Within DFT-r2SCAN, bulk Si + 2 B − 3 Si (q = −2, config. 633730) is found to have an energy relative to the initial configuration of -0.25 eV.

Al2O3: α-Al2O3 with 1 F and 2 O added, in charge state −1, structure b815fc was studied in PBEsol, where its energy relative to the initial configuration equals 0.23 eV.

HfO2: polar orthorhombic HfO2 with 1 N, 1 Zr and 3 H added, and 1 Hf and 1 O removed, in charge state +2, structure 52df18 was studied in PBEsol, where its energy relative to the initial configuration equals -0.21 eV.

Cu: the Cu(100) surface with 1 O and 1 H added, structure 65b68d was studied in PBEsol, where its energy relative to the initial configuration equals -0.94 eV.

Within DFT-r2SCAN, GaN: GaN with 3 Be and 2 H added, and 3 Ga removed, in charge state −1, structure 224da2 is found to have an energy relative to the initial configuration of -0.48 eV.

In2O3: In2O3 with 1 Ga, 1 O and 1 H added, and 1 In removed, in charge state +1, structure 5a73bb was studied in PBEsol, where its energy relative to the initial configuration equals -0.45 eV.

SiC: 4H-SiC with 1 N added, and 1 C and 1 Si removed, in charge state −1, structure 611c99 was studied in PBEsol, where its energy relative to the initial configuration equals -0.30 eV.